First-principles data

gaseous Fe(CO)3, name: tricarbonyliron
functional: PBE0-D3(BJ)//ωB97X-D3(BJ)
remark: the singlet is spin-contaminated, so the true gap is probably about twice this
electronic energy of the singlet relative to the triplet: 0.40 eV

gaseous ZrH⁻, triplet, anion of: zirconium monohydride
functional: B2GP-PLYP-D3(BJ)//ωB97X-D3(BJ)
remark: the singlet is spin-contaminated, so the true gap is probably about twice this; spin-contaminated
electronic energy of the singlet relative to the triplet: 0.34 eV

gaseous PdOCl⁺, triplet, cation of: chlorooxopalladium
functional: r²SCAN-D4//ωB97X-D3(BJ)
remark: the singlet is spin-contaminated, so the true gap may differ much
electronic energy of the singlet relative to the triplet: 0.23 eV

gaseous MoCl4(NH2)⁻, triplet, anion of: amidotetrachloromolybdenum
functional: ωB97M-V//ωB97X-D3(BJ)
remark: the singlet is spin-contaminated, so the true gap is probably about twice this
electronic energy of the singlet relative to the triplet: 0.36 eV

gaseous VO(OH)2⁻, triplet, anion of: dihydroxooxovanadium
functional: r²SCAN-D4//ωB97X-D3(BJ)
remark: the singlet is spin-contaminated, so the true gap may differ much
electronic energy of the singlet relative to the triplet: 0.09 eV

gaseous TaCl2I, name: dichloroiodotantalum
functional: PBE0-D3(BJ)//ωB97X-D3(BJ)
remark: the singlet is spin-contaminated, so the true gap may differ much; a ground state's spin is unsure
electronic energy of the singlet relative to the triplet: 0.15 eV

gaseous IrO3⁻, triplet, anion of: iridium trioxide
functional: B2GP-PLYP-D3(BJ)//ωB97X-D3(BJ)
remark: the singlet is spin-contaminated, so the true gap is probably about twice this
electronic energy of the singlet relative to the triplet: 0.42 eV

gaseous RhCl(PF3), name: chloro(trifluorophosphine)rhodium
functional: ωB97M-V//ωB97X-D3(BJ)
remark: a ground state's spin is unsure
electronic energy of the singlet relative to the triplet: 0.14 eV

gaseous MoCp(NO), name: (cyclopentadienyl)(nitrosyl)molybdenum
functional: ωB97M-V//ωB97X-D3(BJ)
remark: a ground state's spin is unsure; spin-contaminated
electronic energy of the singlet relative to the triplet: 0.12 eV
electronic energy of the quintet relative to the triplet: 0.33 eV

gaseous CrOCl⁺, triplet, cation of: chlorooxochromium
functional: PBE0-D3(BJ)//ωB97X-D3(BJ)
remark: the singlet is spin-contaminated, so the true gap is probably about twice this; a ground state's spin is unsure
electronic energy of the singlet relative to the triplet: 0.45 eV

gaseous NiHF, name: fluorohydridonickel
functional: PBE0-D3(BJ)//ωB97X-D3(BJ)
remark: the singlet is spin-contaminated, so the true gap is probably about twice this
electronic energy of the singlet relative to the triplet: 0.60 eV

gaseous RhF3, name: rhodium trifluoride
functional: B2GP-PLYP-D3(BJ)//ωB97X-D3(BJ)
remark: the singlet is spin-contaminated, so the true gap is probably about twice this
electronic energy of the singlet relative to the triplet: 0.40 eV

gaseous Ir(MeCp), name: (methylcyclopentadienyl)iridium
functional: PBE0-D3(BJ)//ωB97X-D3(BJ)
remark: the singlet is spin-contaminated, so the true gap is probably about twice this
electronic energy of the singlet relative to the triplet: 0.27 eV

gaseous NbO(NH2), name: amidooxoniobium
functional: PBE0-D3(BJ)//ωB97X-D3(BJ)
remark: the singlet is spin-contaminated, so the true gap is probably about twice this
electronic energy of the singlet relative to the triplet: 0.23 eV

gaseous ReO(NMe2), name: (dimethylamido)oxorhenium
functional: PBE0-D3(BJ)//ωB97X-D3(BJ)
remark: the singlet is spin-contaminated, so the true gap is probably about twice this
electronic energy of the singlet relative to the triplet: 0.28 eV

gaseous TaCl(OH)⁺, triplet, cation of: chloro(hydroxo)tantalum
functional: B2GP-PLYP-D3(BJ)//ωB97X-D3(BJ)
remark: the singlet is spin-contaminated, so the true gap is probably about twice this
electronic energy of the singlet relative to the triplet: 0.15 eV